Formula	Space group	Case	Functional	Result
Ga6As5Bi	Cm, #8	Ge(Ga) (site 2 of 6), sublattice concentration 1/18	GGA-PBE	theoretical energy gap between occupied and unoccupied states 0.000 eV
SnPb5S4Se2	P1, #1	Bi(Pb) (site 5 of 5), sublattice concentration 1/15	r²SCAN	theoretical energy gap between occupied and unoccupied states 0.000 eV
ZrSi5C6	R3, #146	neutral Vac(Si) (site 3 of 3), simulation box of 24 atoms	revPBE	theoretical energy gap between occupied and unoccupied states 0.000 eV
Al4B2As3Sb3	P3m1, #156	-	GGA-PBEsol	theoretical energy gap between occupied and unoccupied states 0.000 eV
SnGe9	Cm, #8	-	GGA-PBEsol	theoretical energy gap between occupied and unoccupied states 0.000 eV
VTa3O10	Pm, #6	Cl(O) (site 3 of 10), 5% Cl-doped	HSE	theoretical energy gap between occupied and unoccupied states 2.302 eV; M_tot per cell 1 Bohr magnetons; maximum local spin moment 0.987 Bohr magnetons
Hg2Cd3Te5	Cm, #8	-	PBE+D3(BJ)	theoretical energy gap between occupied and unoccupied states 0.000 eV
ZnHgCd2S4	P3m1, #156	As(S) (next to 3 Cd and 1 Hg), 6.25% As-doped	HSE	theoretical energy gap between occupied and unoccupied states 0.000 eV